Calculated properties

## CaIrSn in P4/nmm, -1.5% biaxial strain in the (001) plane
PET-OMat-S (machine-learned potential) results
volume: 23.2 Å^3/atom